DFT results

RhPtO4 (Cmmm); PBE; density of states within about 0.2 eV of the Fermi energy 0.636 states/eV per atom
Ag2ClBr (R-3m), neutral Ag interstitial, under -1.5% of biaxial strain in the (0001) plane ({111} on the underlying cubic axes), 28-atom cell, from the pure elements; PBEsol (remark: doubtful: it includes the strain energy of another functional's geometry); formation energy E_f 1.29 eV
ordered W0.5Mo0.5SSe (Cm, monoclinic), nanosheet, 2L; PBEsol; EA 4.06 eV
ordered Sn0.5Ge0.5Te (C2/m, monoclinic), (11-20) slab, 4.3 Å thin film; PBEsol; mean nearest-neighbour distance 2.803 Å; film thickness (nucleus to nucleus) 2.275 Å; closest atom–atom distance 2.755 Å
MoSi (P213, cubic); PBEsol; a-axis lattice constant 4.840 Å; ρ_calc 7.268 g cm⁻³; mean nearest-neighbour distance 2.429 Å; closest atom–atom distance 2.429 Å
B1 lithium chloride, (001) slab, 10.2 Å thin film; PBE (remark: doubtful: it includes the strain energy of another functional's geometry); γ_surf 0.10 J/m²
layered LCO, (11-20) slab, 4.3 Å thin film; PBE; mean nearest-neighbour distance 1.886 Å; film thickness (nucleus to nucleus) 2.777 Å; closest atom–atom distance 1.810 Å
ordered TlGaTe1.5Se0.5 (Fmm2, orthorhombic); PBEsol; avg. distance from Se to its 2 NNs 2.445 Å
Ta2Nb2C3 (R3m, rhombohedral), neutral carbon vacancy (V_C) (next to 6 Ta), relative to the pure elements, supercell of 28 atoms; PBEsol; formation energy E_f 1.66 eV
Al7Te10 (R32), neutral Al vacancy (site 1 of 3), 34-atom cell, Te-rich; LDA (remark: doubtful: it includes the strain energy of another functional's geometry); formation energy E_f 1.18 eV
LiPt2Sn (P63/mmc, hexagonal); PBE; a-axis lattice constant 4.511 Å; lattice parameter c 8.202 Å
ordered In0.5Ga0.5Se0.5Te0.5, nanosheet; PW91 (remark: doubtful); ionization energy 5.10 eV
palladium disulfide (PdS2) (Pbca, orthorhombic), (010) slab, 5.6 Å thin film; PBEsol; ionization energy 5.55 eV
TaMoS2Se2 (P-6m2, hexagonal); rev-vdW-DF2 (remark: doubtful); density of states within about 0.4 eV of the Fermi energy 0.404 states/eV per atom
ZrO2 (P42/nmc), (100) surface, 9.1 Å film; PBE; EA 2.18 eV; vs measured: ZrO2 (phase not stated): electron affinity = 2.5 eV
IrPtGeSi (Pmc21); MACE-MPA-0 (machine-learned potential); GH 72.41 GPa; polycrystalline Young's modulus (Hill) 193.3 GPa
PtTe, (10-10)-oriented film, approximately 7 Å thick, with Se on the outermost Te sites; PBEsol; calculated energy band gap 0.00 eV
Ru2CoAl3 (Cmmm, orthorhombic), neutral aluminum vacancy (V_Al) (14-fold site), relative to the pure elements, supercell of 24 atoms; PBEsol; formation energy E_f 4.47 eV
In6PAs5 (Cm, monoclinic), neutral indium vacancy (V_In) (site 3 of 6), relative to the pure elements, supercell of 36 atoms; BLYP (remark: doubtful: it includes the strain energy of another functional's geometry); formation energy E_f 2.27 eV
ordered NiGe0.5Si0.5 (Pmn21, orthorhombic), (010) slab, 5.3 Å thin film; PBE; work function φ 4.66 eV
indium(III) arsenide (InAs) (Pa-3, cubic), (001) slab, 3.8 Å thin film; PBE; ionization energy 5.31 eV; vs measured: InAs (F-43m): ionisation energy = 5.42 eV
ordered CdSe0.4Te0.6 (I-4m2, tetragonal), (100) slab, 9.0 Å thin film; PBEsol+D3 (remark: doubtful: it includes the strain energy of another functional's geometry); γ_surf 0.44 J/m²
MnFe (P4/mmm, tetragonal), (110) slab, 5.1 Å thin film; PBEsol (remark: doubtful); work function φ 4.95 eV
PtSTe (P3m1, trigonal), (11-20) slab, 5.8 Å thin film; PBE+rVV10L (remark: doubtful); density of states within about 0.2 eV of the Fermi energy 0.285 states/eV per atom